r2SCAN+rVV10 gives a surface In atom (bonded to 3 P, and to I of the adsorbate; 0.2 Å below the adsorbate-free surface's top heavy atom; one of 2 alike) beside reacted SiH2I2 (split into H2ISi (on In and P) and I (on In)) on bare InP(110) (coverage 0.68 per nm²) (remark: other products may be lower) a shortest In-P bond distance of 2.52 Å, a largest bonded In–P distance of 2.66 Å and a surface–adsorbate In–I bond length of 2.72 Å.